α-Al2O3 (space group R-3c) | G0W0@r²SCAN, with spin-orbit coupling where it matters, at 300 K | valence-band density of states mass from G₀W₀: 4.32 m0
BiMg2AlTe2 (space group P3m1), start: r²SCAN, carriers: holes | G0W0@r²SCAN, with spin-orbit coupling where it matters, at 300 K | valence-band density of states mass from G₀W₀: 0.45 m0
SiC (space group Cmc2_1), start: r²SCAN, carriers: holes | G0W0@r²SCAN, with spin-orbit coupling where it matters, at 300 K | valence-band density of states mass from G₀W₀: 1.64 m0